DFT results

formula  space group  method  remark  ΔH_mix relative to Cd3SSe2 (Cc) and Hg3SSe2 (Cc) [meV/atom]
Cd3Hg3S2Se4  #1  rVV10  doubtful: it includes the strain energy of another functional's geometry  0.513